DFT results

crystal  symmetry  system  expt.  method  remark  result
CuCo2Zr3  P4/mmm  -  -  r²SCAN  -  formation energy per atom -0.16 eV per atom
C8H26Al2N4  P-1  -  -  GLLB-SC  -  reciprocal of the direction-averaged inverse hole effective mass 3.293 mₑ
AuGdOSe  P4/nmm  -  -  SevenNet-0 (machine-learned potential)  -  volume 19.0 A^3/atom
Al4AgCo3  Im-3m  -  -  r²SCAN  doubtful  Hill-averaged shear modulus G_H 90.95 GPa; isotropic Young's modulus in the Voigt–Reuss–Hill (VRH) scheme 227.3 GPa; elastic constant C11 227.4 GPa; elastic constant C12 113.2 GPa; elastic constant C44 124.2 GPa; Poisson's ratio ν_H in the Hill approximation 0.250
NbMnAl  P63/mmc  spins ferromagnetic  -  MS0  -  magnetization M 0.83 Bohr magnetons per atom
CaBaTe2  P4/mmm  -  -  vdW-DF-C09  -  bulk modulus B 40 GPa
C2N2Te3  Pnma  (100) biaxial strain, ε = +3.6%  -  HSEsol  -  calculated direct band gap 2.315 eV
Al4Ga2P3Sb3  P-4m2  (001) biaxial strain, ε = -3.6%  -  HSE  -  out-of-plane strain ε_⊥ for the (001) orientation 3.204 %
AlMn  Pm-3m  -  -  r²SCAN+SOC  -  magnetization M 1.60 Bohr magnetons per atom
hexagonal Ge2Bi2Te5  P-3m1  (0001) biaxial strain, ε = -2.4%  unstrained Ge2Bi2Te5 (trigonal, P-3m1): a = 4.299, c = 17.335 Å (XRD), density 7.244 g/cm³ (from X-ray cell)  r²SCAN+rVV10  -  lattice parameter a 4.201 angstrom; unit cell dimension c 17.89 angstrom; density ρ 7.295 g cm⁻³; average nearest-neighbor distance 2.985 angstrom; smallest first-neighbour distance of bismuth 3.025 angstrom; maximum distance from Bi to its first-shell neighbors 3.251 angstrom
Hg2MgS3  Cc  under uniaxial strain of +2.4% in the [010] direction, other dimensions fixed  -  MACE-MPA-0 (machine-learned potential)  -  strain energy 3.570 meV per atom; stress along the uniaxial loading direction (positive for tension) 1.828 GPa
Sc2NiIn8  P4/mmm  -  -  r²SCAN  -  formation energy per atom -0.35 eV per atom
Mg4PbSiO8  P3m1  -  -  MACE-MPA-0+D3(BJ) (machine-learned potential)  -  elastic constant C44 38.57 GPa; Poisson's ratio ν_H in the Hill approximation 0.347; polycrystalline longitudinal sound velocity 5.623 km s⁻¹; transverse acoustic velocity v_T in polycrystalline form 2.723 km s⁻¹; Debye temperature from elastic wave velocities 400.9 K
Sn6AgNi  R-3  -  -  HSE  -  electronic DOS in a window of about ±0.4 eV centered on the Fermi energy 0.361 states/eV per atom
WSe3O12  C2  -  -  PET-MAD-S 1.6 (machine-learned potential)  -  volume 9.7 A^3/atom
ZnS2C2Se6F6  R-3  4 GPa  -  r²SCAN+D3(BJ)  -  volume 16.7 A^3/atom
Ni2NbTaSi2  Pmn21  8 GPa  -  GGA-PBEsol  -  volume 12.8 A^3/atom
RuTi3  Immm  -  -  r²SCAN  -  electronic DOS in a window of about ±0.2 eV centered on the Fermi energy 1.001 states/eV per atom; mean Fermi speed 2.722 10⁵ m/s
HgSn2MgSe4  P2/m  -  -  MS-B86bl  doubtful: it includes the strain energy of another functional's geometry  formation energy per atom -0.45 eV per atom
InSb  Cmcm  2 GPa  InSb (F-43m) at ambient pressure: density 5.775 g/cm³ (298 K)  r²SCAN  -  lattice parameter a 6.009 angstrom; b-axis length 6.197 angstrom; unit cell dimension c 17.46 angstrom; density ρ 7.249 g cm⁻³; average nearest-neighbor distance 2.963 angstrom; smallest first-neighbour distance of antimony 2.906 angstrom
Zn4CdO5  Immm  -  -  GGA-PBEsol  doubtful  reciprocal of the direction-averaged inverse hole effective mass 1.022 mₑ
Na2BaGeSSe3  Cmm2  -  -  GGA-PBEsol  -  calculated band gap E_g 1.56 eV
Rb2AgTlF6  C2/m  +2% uniaxial strain along [100]  -  HSE  -  calculated band gap E_g 2.65 eV
Mn2FePd9  P-3m1  -  -  HSE  -  formation energy per atom -0.47 eV per atom